HSE06 predicts that potassium metaniobate (KNbO$_3$) (P4mm) (-2.25% uniaxial strain along [110], other dimensions held) has a computed band gap E$_g$ of 3.0 eV. GGA-PBE predicts that Fe$_3$Co$_2$Pd intermetallic (P4/mmm) has a DOS near E$_F$ (about ±0.2 eV) of 0.698 states/eV per atom, a spin polarization ratio near the Fermi energy of -58.67 % and a maximum local spin moment of 2.887 Bohr magnetons. WC gives Ta3W3N4 (P4mm) (+0.75% uniaxial strain along [001]) a DOS near E$_F$ (about ±0.2 eV) of 0.273 states/eV per atom. PET-OMat-S (machine-learned potential) predicts that CoNi$_2$Cu intermetallic (P$\bar{6}$m2) has an elastic stiffness constant C$_{44}$ of 66.18 GPa, a VRH Poisson's ratio of 0.306, a polycrystalline longitudinal elastic wave velocity v$_l$ of 5.659 km s⁻¹, a transverse sound velocity v$_t$ of the polycrystalline aggregate of 2.991 km s⁻¹ and a Θ$_D$ (elastic) of 447.2 K.